{"formula": "manganese silver fluoride MnAgF6", "sg": "R-3", "xc": "DFT-r2SCAN", "remark": "doubtful", "wavenumber of the lowest-lying optical phonon at the Brillouin zone centre (negative if imaginary) [cm⁻¹]": -358.0}
{"formula": "CaGa2O4", "sg": "P21", "xc": "DFT-r2SCAN", "wavenumber of the lowest-lying optical phonon at the Brillouin zone centre (negative if imaginary) [cm⁻¹]": 72.56, "relative permittivity ε_r (electronic contribution, averaged over directions)": 3.215, "mean long-wavelength refractive index": 1.793, "experiment": "CaGa2O4 (phase not stated): refractive index 1.751 (at 589 nm, least principal value)"}